[PBEsol] CsCuC2 in P4_2/mmc, phosphorus incorporated on the carbon sublattice, sublattice concentration 1/16: total spin magnetic moment of the cell = 1 Bohr magnetons, maximum local spin moment = 0.212 Bohr magnetons
[HSE06] HfNbV2O8 in Cm, tantalum incorporated on the vanadium sublattice (6-fold site), sublattice concentration 1/6: total spin magnetic moment of the cell = 9 Bohr magnetons, maximum local spin moment = 1.645 Bohr magnetons
[r2SCAN+rVV10] Hf4ZrS2Se8 in P3m1, tantalum incorporated on the hafnium sublattice (site 4 of 4), sublattice concentration 1/12 (remark: doubtful: the moment doesn't fit the electron count, so bands are partly filled on this k-mesh): total spin magnetic moment of the cell = 0.584 Bohr magnetons, maximum local spin moment = 0.255 Bohr magnetons
[r2SCAN] NaSrBO3 in P2_1/c, cadmium incorporated on the sodium sublattice, sublattice concentration 1/8: total spin magnetic moment of the cell = 1 Bohr magnetons, maximum local spin moment = 0.198 Bohr magnetons
[r2SCAN] CdSnPSb in I2_12_12_1, vanadium incorporated on the tin sublattice, sublattice concentration 1/8: total spin magnetic moment of the cell = 1.001 Bohr magnetons, maximum local spin moment = 1.547 Bohr magnetons
[TASK] KNa2PO3S in Cm, antimony incorporated on the sulfur sublattice, sublattice concentration 1/4: total spin magnetic moment of the cell = 1 Bohr magnetons, maximum local spin moment = 0.359 Bohr magnetons
[r2SCAN+rVV10] TaCoSi in F-43m, Mo substituting for Ta, 1 in 8 (remark: doubtful: the moment doesn't fit the electron count, so bands are partly filled on this k-mesh): total spin magnetic moment of the cell = 0.532 Bohr magnetons, maximum local spin moment = 0.075 Bohr magnetons
[r2SCAN+D3(BJ)] Sr2SnO4 in Cmce, indium incorporated on the strontium sublattice, sublattice concentration 1/8: total spin magnetic moment of the cell = 1 Bohr magnetons, maximum local spin moment = 0.174 Bohr magnetons